Computed values

[r2SCAN] Bi(SeO3)Cl (Pnma): mean Bader basin volume (Bi) = 18.6 Å³, mean Bader basin volume (Se) = 17.1 Å³, mean Bader basin volume (Cl) = 30.4 Å³, mean Bader basin volume (O) = 15.1 Å³
[r2SCAN+rVV10] FeRuSb6 (C2/m, #12): mean Bader basin volume (Fe) = 14.0 Å³, mean Bader basin volume (Ru) = 19.4 Å³, mean Bader basin volume (Sb) = 27.4 Å³
[r2SCAN] As2BaO8Sc (C2/m, #12): mean Bader basin volume (Ba) = 25.5 Å³, mean Bader basin volume (Sc) = 8.3 Å³, mean Bader basin volume (As) = 8.0 Å³, mean Bader basin volume (O) = 16.7 Å³
[r2SCAN] Hf3Zr3FeAl2 (P-62m): mean Bader basin volume (Hf) = 19.6 Å³, mean Bader basin volume (Zr) = 17.2 Å³, mean Bader basin volume (Fe) = 20.8 Å³, mean Bader basin volume (Al) = 23.6 Å³
[r2SCAN+rVV10] C22H4F8O2 (P-1, #2): mean Bader basin volume (C) = 8.7 Å³, mean Bader basin volume (H) = 5.1 Å³, mean Bader basin volume (O) = 16.3 Å³, mean Bader basin volume (F) = 15.3 Å³
[r2SCAN+U] Br6KPuTl2 (P2_1/c, #14): mean Bader basin volume (K) = 22.2 Å³, mean Bader basin volume (Tl) = 34.1 Å³, mean Bader basin volume (Pu) = 21.4 Å³, mean Bader basin volume (Br) = 42.3 Å³
[r2SCAN+rVV10] Eu4OSb2 (I4/mmm, #139): mean Bader basin volume (Eu) = 21.5 Å³, mean Bader basin volume (Sb) = 48.0 Å³, mean Bader basin volume (O) = 13.9 Å³
[r2SCAN] Ag5Mg4Sc (P4/mmm, #123): mean Bader basin volume (Sc) = 11.9 Å³, mean Bader basin volume (Mg) = 6.4 Å³, mean Bader basin volume (Ag) = 29.4 Å³
[r2SCAN+rVV10] Na4Ca2SnP4 (Cc): mean Bader basin volume (Na) = 10.6 Å³, mean Bader basin volume (Ca) = 14.8 Å³, mean Bader basin volume (Sn) = 20.3 Å³, mean Bader basin volume (P) = 43.1 Å³
[r2SCAN] Sc3Zn7Ga4 (C2/m): mean Bader basin volume (Sc) = 12.1 Å³, mean Bader basin volume (Zn) = 16.3 Å³, mean Bader basin volume (Ga) = 19.4 Å³
[r2SCAN+rVV10] AgIn5Te8 (C2): mean Bader basin volume (Ag) = 25.2 Å³, mean Bader basin volume (In) = 24.7 Å³, mean Bader basin volume (Te) = 42.6 Å³
[r2SCAN] CeY2Cu2Al7 (R-3m): mean Bader basin volume (Ce) = 21.6 Å³, mean Bader basin volume (Y) = 16.9 Å³, mean Bader basin volume (Cu) = 20.8 Å³, mean Bader basin volume (Al) = 18.1 Å³
[r2SCAN+U] CaMnTeO6 (P312): mean Bader basin volume (Ca) = 12.3 Å³, mean Bader basin volume (Mn) = 6.7 Å³, mean Bader basin volume (Te) = 8.5 Å³, mean Bader basin volume (O) = 14.1 Å³
[r2SCAN+U+rVV10] Cl6HgMnPb (P-31c, #163): mean Bader basin volume (Pb) = 24.5 Å³, mean Bader basin volume (Hg) = 19.6 Å³, mean Bader basin volume (Mn) = 11.2 Å³, mean Bader basin volume (Cl) = 30.3 Å³
[r2SCAN] PrAgSn (P63mc): mean Bader basin volume (Pr) = 22.4 Å³, mean Bader basin volume (Ag) = 24.4 Å³, mean Bader basin volume (Sn) = 30.7 Å³
[r2SCAN+rVV10] Tl4Y3InS8 (R-3m): mean Bader basin volume (Tl) = 29.1 Å³, mean Bader basin volume (Y) = 14.4 Å³, mean Bader basin volume (In) = 15.7 Å³, mean Bader basin volume (S) = 28.8 Å³
[r2SCAN] AsC2TeTi4 (P-6m2, #187): mean Bader basin volume (Ti) = 9.3 Å³, mean Bader basin volume (C) = 14.4 Å³, mean Bader basin volume (As) = 21.8 Å³, mean Bader basin volume (Te) = 25.6 Å³
[r2SCAN] Sc2Ag4In3 (P-3m1): mean Bader basin volume (Sc) = 12.1 Å³, mean Bader basin volume (Ag) = 22.0 Å³, mean Bader basin volume (In) = 22.2 Å³
[r2SCAN] orthorhombic BH4Li: mean Bader basin volume (Li) = 3.6 Å³, mean Bader basin volume (B) = 3.7 Å³, mean Bader basin volume (H) = 10.8 Å³
[r2SCAN] LiCrUSe4 (Imma): mean Bader basin volume (Li) = 4.2 Å³, mean Bader basin volume (Cr) = 11.2 Å³, mean Bader basin volume (U) = 20.7 Å³, mean Bader basin volume (Se) = 34.4 Å³
[r2SCAN] CuGaNb2 (P4/mmm, #123): mean Bader basin volume (Nb) = 15.5 Å³, mean Bader basin volume (Cu) = 14.8 Å³, mean Bader basin volume (Ga) = 16.5 Å³
[r2SCAN] Ba2In2Rh (C2/m, #12): mean Bader basin volume (Ba) = 31.2 Å³, mean Bader basin volume (Rh) = 28.5 Å³, mean Bader basin volume (In) = 35.4 Å³
[r2SCAN+rVV10] C6H14N2O10 (P-1, #2): mean Bader basin volume (C) = 6.1 Å³, mean Bader basin volume (H) = 3.2 Å³, mean Bader basin volume (O) = 15.8 Å³, mean Bader basin volume (N) = 6.8 Å³
[r2SCAN] Ba4BiO15ScTi4 (Cmmm, #65): mean Bader basin volume (Ba) = 20.5 Å³, mean Bader basin volume (Bi) = 18.3 Å³, mean Bader basin volume (Sc) = 7.7 Å³, mean Bader basin volume (Ti) = 6.9 Å³, mean Bader basin volume (O) = 12.3 Å³